When the (1 1 1̄) facet of monoclinic CsSiHS (space group P2₁/m) is calculated with r2SCAN+rVV10, the specific surface energy is 0.35 J/m².
When Cu(0.18% Nb) alloy with 200 nm grains separated by Σ5(100) twist boundaries is calculated with PBE segregation energy in McLean's isotherm, the residual solute concentration in the matrix is 0.144 at%.
When orthorhombic Ge₂ON₂ (space group Cmc2₁) is calculated with HSE06 hybrid DFT, the enthalpy of formation is -0.59 eV atom⁻¹.
When NiCuZn (space group P2/m) is calculated with r2SCAN meta-GGA, the magnetization M is 0.00 μB/atom.
We ran r2SCAN meta-GGA on hexagonal Os₃LuB₂ (space group P6/mmm) and found that its enthalpy of formation is -0.37 eV atom⁻¹.
We ran r2SCAN+D4 on Cd2ZnCl6 (space group P-31m) and found that its volume is 22.5 Å³ per atom.
We ran r2SCAN meta-GGA on hexagonal ZnSrSi (space group P6₃/mmc) and found that its magnetization M is 0.00 μB/atom.
We ran VASP (PBE, k-mesh) on the neutral VV center in 3C-SiC with three Sn cap atoms under (+2, +2, +2)% strain and found that its no-phonon line energy is 0.8183 eV, its Huang–Rhys parameter S is 0.922 and its linear Stark dipole along the z axis is -2.52 D.
We ran r2SCAN+rVV10 on zinc-blende BP and found that its incompressibility is 171 GPa. In experiments on BP (F-43m), the bulk modulus is 173 GPa.
We ran r2SCAN meta-GGA on tetragonal Pd₄Tb₈PbBa₃O₂₀ (space group I4) (spin-unpolarized) and found that its enthalpy of formation is -2.86 eV atom⁻¹.
We ran r2SCAN meta-GGA on rhombohedral Be₂CuO₂F (space group R3̄m) and found that its shear modulus of elasticity is 96 GPa and its tensile modulus is 242 GPa.
We ran r2SCAN meta-GGA on orthorhombic TaCeC₂ (space group Pmmn) (remark: the magnetic order is undecided) and found that its maximum atomic magnetic moment μ_max is 0.57 μ_B, its saturation magnetisation μ_0M_s is 0.13 T and its abs(P(EF)) is 70 %.
When Eu2O2I (space group P-3m1) is calculated with r2SCAN meta-GGA, the volume is 21.9 Å³ per atom.
We ran VASP (PBEsol) on CdTe, doped with 10^17.3 cm⁻³ As, grown at 420 °C with anion share 0.2 and found that its log10 p (cm^-3) is 17.24, its acceptor level above the valence band maximum is 0.0498 eV, its log10 of the solubility limit in cm⁻³ is 18.64 and its supersaturation in energy terms is -0.250 eV.
We ran r2SCAN+D4 on HfNBr (space group P4/nmm) and found that its magnetization M is 0.00 μB/atom.
We ran DFT (PBE) on the (0 0 1) facet of tetragonal InIrBa (space group P4/nmm) and found that its specific surface energy is 0.16 J/m².
We ran DFT (PBE) on the (100) surface of CdSe (space group Fm-3m) and found that its specific surface energy is 0.13 J/m².
We ran HSE06 hybrid DFT on orthorhombic Zn₄Cu₂Si₂O₉ (space group Cmc2₁) and found that its calculated smallest valence-to-conduction band separation at the same k-point is 2.54 eV.
When tetragonal ThNi₂LaN₄ (space group I4̄2m) is calculated with DFT (PBEsol), the magnetization M is 0.00 μB/atom.
When the (0001) facet of hexagonal Au₂Th₂BaSi₄ (space group P6̄m2) (another termination) is calculated with DFT (PBE), the specific surface energy is 1.03 J/m².
We ran r2SCAN meta-GGA on orthorhombic BaCl₂·H₂O (space group Pnma) and found that its enthalpy of formation is -2.00 eV atom⁻¹. In experiments on BaCl2·H2O (Pnma), the formation enthalpy is -278.4 kcal/mol for BaCl2(H2O) (298 K).
We ran VASP (PBEsol) on germanium–silicon with 10% silicon content, grown at 650 °C and doped with gallium to 10^19.55 atoms/cm³ (remark: in holes, at the solubility limit) and found that its log₁₀ of the upper limit on doping in cm⁻³ is 20.77.
When monoclinic RbBa₃N₃Te₃ (space group P2/m) is calculated with HSE06 hybrid DFT, the calculated smallest valence-to-conduction band separation at the same k-point is 2.39 eV.
When the (0 0 1) facet of orthorhombic NbZrGe (space group Pnma) is calculated with r2SCAN meta-GGA, the specific surface energy is 2.23 J/m².
We ran r2SCAN meta-GGA on tetragonal W₅SiB₂ (space group I4/mcm) and found that its volume is 12.6 Å³ per atom.
We ran our DFT code (PBEsol) on MoS2: monolayer MoS2 with 3 Mo removed, structure 97f025 and found that its E − E_initial is -0.39 eV.
We ran r2SCAN meta-GGA on K2Cu2GeS4 (space group P2/c) and found that its volume is 21.5 Å³ per atom.
When SiC: 4H-SiC with 1 C, 2 N and 1 P added, and 3 Si removed, structure 068dc5 is calculated with our DFT code (PBEsol), the E − E_initial is -13.62 eV.
We ran r2SCAN meta-GGA on orthorhombic Rh₅Ra₂B₄ (space group Fmmm) and found that its enthalpy of formation is -0.41 eV atom⁻¹.
When Y(TeO3)F (space group P21/m) is calculated with r2SCAN+rVV10, the volume is 17.4 Å³ per atom.
We ran our DFT code (LDA) on TaC on nitride planes Al·Al·Al·Al·Al·Al·Al·Al on GaN at +0% strain, In in channel plane 2 (remark: planes in order from the GaN) and found that its 2DEG sheet density is 6.58 10¹²/cm², its mean barrier height ⟨ΦB⟩ is 2.18 eV, its smallest buckling amplitude among the nitride planes is 0.55 Å, its electron gas depth is 3.56 Å and its intersubband spacing is 0.802 eV.
We ran DFT (PBE) on cubic La₂BaO₄ (space group Fd3̄m) and found that its calculated density is 5.46 g/cc, its energy above the convex hull of competing phases is -8 meV/atom and its cohesion energy is 6.43 eV atom⁻¹.